| crystal | space group | method | result |
|---|---|---|---|
| Ag$_2$HgGeTe$_4$ | No. 82 | r2SCAN+rVV10 | bulk elastic modulus 46 GPa |
| Ca$_3$IrO$_6$ | No. 148 | r2SCAN with independent particles and HSE06's gap | polarization anisotropy of the absorption onset 0.01 eV; IPA optical dielectric constant 4.87; maximum theoretical power conversion efficiency (PCE) of a solar absorber layer 30 nm thick 7.1 %; abs. coeff. (589 nm) 0.00 per μm |